First-principles data

Compound  System  Functional  Shortest centre–ligand Fe–O bond distance [Å]  Longest centre–ligand distance r_max(Fe–O) [Å]  Smallest O–Fe–O bond angle [degrees]  Widest angle at iron between two Fe–O bonds [degrees]
gaseous Fe(acac)3  name: tris(acetylacetonato)iron  ωB97X-D3(BJ)  2.003  2.037  87  178